Q: What does ωB97M-V//ωB97X-D3(BJ) give for the gas-phase dissociation AlCl(NMe2)2⁺ → AlCl(NMe2)⁺ + NMe2 (remark: not checked against measurements)?
A: The dissociation energy at 0 K is 3.03 eV.

Task: estimate the DFT-r2SCAN result for interstitial oxygen in amorphous InGaZnO₄ (at a site where it rests at charge 0 as a peroxide ion, with O bonded to Ga at 2.05 Å, and O bonded to In at 2.15 Å, In at 2.21 Å, In at 2.65 Å) (remark: a learned potential made the glass; not checked against measurements, and a related check on crystals missed; one site in one model).
Answer: transition level above valence band (0/-2) 0.79 eV